First-principles data

Calculations on H2O* → OH* + H* on Mo(321) with rev-vdW-DF2 yield an O-H bond length in the transition state (breaking bond) of 1.29 angstrom, a TS imaginary mode frequency with a frozen slab (absolute value) of 1389 cm^-1, a net Bader charge of the adsorbate at the transition state of -0.44 e and a ΔE_ZPE‡ for the forward reaction of -0.20 eV.
With rev-vdW-DF2, we obtain for CHOH* → HCO* + H* on Ru(10-15) an O-H bond length in the transition state (breaking bond) of 1.39 angstrom, a TS imaginary mode frequency with a frozen slab (absolute value) of 1307 cm^-1, a net Bader charge of the adsorbate at the transition state of -0.49 e and a ΔE_ZPE‡ for the forward reaction of -0.21 eV.